* Ce3As2N2 in C2/m: r2SCAN atomic volume 20.9 Å³/atom
* FeTcTiSb in F-43m: r2SCAN atomic volume 14.6 Å³/atom
* Sc2Ti4O9 in Cc: r2SCAN+U atomic volume 11.1 Å³/atom
* Pu3BiK4O12 in P-1: r2SCAN+U atomic volume 15.7 Å³/atom